First-principles data

GaAs, pair made of a nitrogen-for-arsenic substitution and a gallium-on-arsenic antisite defect, charge +1, spin 1/2, about C1 symmetry, nucleus: As with 4 Ga at 2.44 to 2.46 Å, 4.06 Å from the atom with the most spin / r2SCAN on HSE06 geometries (remark: rough, as it's sensitive to the k-mesh) / quadrupole coupling eQVzz/h of ⁷⁵As 7.21 MHz